Computed values

[r²SCAN+rVV10] LiScTe2 (I-42d): ρ_calc = 3.83 g/cm^3, cohesive energy (E_coh) = 3.88 eV/atom
[DFT-r2SCAN] MnCrSe2Br (Pnma): ρ_calc = 5.11 g/cm^3, cohesive energy (E_coh) = 3.49 eV/atom, density of states at the Fermi energy = 0.242 per eV per atom
[DFT-r2SCAN] N2OTaTh (Pnma): ρ_calc = 11.59 g/cm^3, E_hull (compound itself excluded from the hull) = 243 meV atom⁻¹, cohesive energy (E_coh) = 7.41 eV/atom, density of states at the Fermi energy = 0.38 per eV per atom
[r²SCAN+rVV10] TaO2Cl (Cmmm): ρ_calc = 5.21 g/cm^3, E_hull (compound itself excluded from the hull) = 31 meV atom⁻¹, cohesive energy (E_coh) = 6.50 eV/atom
[r²SCAN+rVV10] ordered Ta1.5Nb0.5B2S (P3m1): ρ_calc = 8.99 g/cm^3, cohesive energy (E_coh) = 7.23 eV/atom, density of states at the Fermi energy = 0.12 per eV per atom
[r²SCAN+U] Fe2MnO6Tc (Pc): ρ_calc = 5.63 g/cm^3, E_hull (compound itself excluded from the hull) = 31 meV atom⁻¹
[rev-vdW-DF2] AgAuBr4 (C2/c): ρ_calc = 6.24 g/cm^3, E_hull (compound itself excluded from the hull) = -31 meV atom⁻¹
[DFT-PBE] N4OTi5 (I4/mmm): ρ_calc = 5.37 g/cm^3, cohesive energy (E_coh) = 6.91 eV/atom, density of states at the Fermi energy = 0.45 per eV per atom
[DFT-PBE] CsCuTe3Zr (Cmcm): ρ_calc = 5.56 g/cm^3, E_hull (compound itself excluded from the hull) = -25 meV atom⁻¹, cohesive energy (E_coh) = 3.76 eV/atom, density of states at the Fermi energy = 0.10 per eV per atom
[DFT-PBE] ordered Gd4Mg0.5Zn0.5 (P4/mmm): ρ_calc = 7.44 g/cm^3, E_hull (compound itself excluded from the hull) = 15 meV atom⁻¹, cohesive energy (E_coh) = 3.28 eV/atom, density of states at the Fermi energy = 1.30 per eV per atom
[DFT-PBE] β-LiPb (Pm-3m): ρ_calc = 7.80 g/cm^3, E_hull (compound itself excluded from the hull) = -45 meV atom⁻¹, cohesive energy (E_coh) = 2.55 eV/atom, density of states at the Fermi energy = 0.36 per eV per atom
[r²SCAN+U] CoCsFeO4 (I-4): ρ_calc = 3.72 g/cm^3, E_hull (compound itself excluded from the hull) = 68 meV atom⁻¹
[DFT-PBEsol] antifluorite lithium sulphide: ρ_calc = 1.69 g/cm^3; vs experiment: density = 1.66 g/cm³ (given as specific gravity)
[r²SCAN+rVV10] Ba2MgCl6 (I4/mmm): ρ_calc = 3.64 g/cm^3, cohesive energy (E_coh) = 4.28 eV/atom
[r²SCAN+rVV10] Br6In2Sn (R3): ρ_calc = 4.71 g/cm^3, E_hull (compound itself excluded from the hull) = 29 meV atom⁻¹, cohesive energy (E_coh) = 2.83 eV/atom
[r²SCAN+U+rVV10] Co3CrI8 (C2/m): ρ_calc = 5.41 g/cm^3
[DFT-r2SCAN] FNaRaS (R-3m): ρ_calc = 4.84 g/cm^3, cohesive energy (E_coh) = 4.16 eV/atom
[DFT-r2SCAN] AgS4Ti2 (C2/c): ρ_calc = 4.13 g/cm^3, E_hull (compound itself excluded from the hull) = 19 meV atom⁻¹, cohesive energy (E_coh) = 4.71 eV/atom, density of states at the Fermi energy = 0.49 per eV per atom
[DFT-r2SCAN] YF3 (yttrium trifluoride) (I-4): ρ_calc = 4.98 g/cm^3, E_hull (compound itself excluded from the hull) = 94 meV atom⁻¹, cohesive energy (E_coh) = 6.08 eV/atom; vs experiment: YF3 (Pnma): cohesive energy = 6.14 eV per atom (heats of formation); YF3 (orthorhombic YF3 type, Pnma): density = 5.069 g/cm³ (X-ray density, X-ray diffraction)
[DFT-r2SCAN] AlC18Lu10Mn12 (I-43m): ρ_calc = 8.92 g/cm^3, E_hull (compound itself excluded from the hull) = -2 meV atom⁻¹, cohesive energy (E_coh) = 5.80 eV/atom, density of states at the Fermi energy = 0.24 per eV per atom
[r²SCAN+U+rVV10] K2Mo2O5(C2O4)2·2H2O (P2_1/c): ρ_calc = 2.77 g/cm^3, E_hull (compound itself excluded from the hull) = 95 meV atom⁻¹
[DFT-PBE] Au3Tm (C2/m): ρ_calc = 16.02 g/cm^3, E_hull (compound itself excluded from the hull) = 24 meV atom⁻¹, density of states at the Fermi energy = 0.34 per eV per atom
[DFT-r2SCAN] SrZnPF (P4/nmm): ρ_calc = 4.64 g/cm^3, E_hull (compound itself excluded from the hull) = -8 meV atom⁻¹, cohesive energy (E_coh) = 4.00 eV/atom
[DFT-r2SCAN] BPt6Rh3 (R3m): ρ_calc = 17.62 g/cm^3, E_hull (compound itself excluded from the hull) = 9 meV atom⁻¹, cohesive energy (E_coh) = 5.76 eV/atom, density of states at the Fermi energy = 1.17 per eV per atom
[rev-vdW-DF2] DyI3 (dysprosium(III) iodide) (Cmcm): ρ_calc = 6.32 g/cm^3, E_hull (compound itself excluded from the hull) = 17 meV atom⁻¹
[DFT-r2SCAN] NiSn2 (Fm-3m): ρ_calc = 8.17 g/cm^3, E_hull (compound itself excluded from the hull) = 11 meV atom⁻¹, cohesive energy (E_coh) = 3.85 eV/atom, density of states at the Fermi energy = 0.37 per eV per atom
[DFT-r2SCAN] Ba2RhTaSe6 (P-3m1): ρ_calc = 6.48 g/cm^3, E_hull (compound itself excluded from the hull) = 27 meV atom⁻¹, cohesive energy (E_coh) = 4.67 eV/atom
[r²SCAN+rVV10] F7ISbTa (P-1), spin-paired calculation: ρ_calc = 5.02 g/cm^3, cohesive energy (E_coh) = 4.66 eV/atom
[r²SCAN+rVV10] FeCl2 (iron(II) chloride) (R-3m): ρ_calc = 3.32 g/cm^3, E_hull (compound itself excluded from the hull) = -96 meV atom⁻¹, cohesive energy (E_coh) = 3.66 eV/atom; vs experiment: density = 3.1 g/cm³ (lawrencite), cohesive energy = 3.47 eV per atom (heats of formation)
[r²SCAN+U] F6FeMn (C2): ρ_calc = 3.70 g/cm^3, E_hull (compound itself excluded from the hull) = 9 meV atom⁻¹
[DFT-r2SCAN] Cr3Cs3Hg4Sb5 (Amm2): ρ_calc = 6.43 g/cm^3, E_hull (compound itself excluded from the hull) = 137 meV atom⁻¹, cohesive energy (E_coh) = 2.01 eV/atom, density of states at the Fermi energy = 0.63 per eV per atom
[DFT-r2SCAN] BaMn2As2 (I4/mmm): ρ_calc = 5.64 g/cm^3, E_hull (compound itself excluded from the hull) = -184 meV atom⁻¹, cohesive energy (E_coh) = 3.84 eV/atom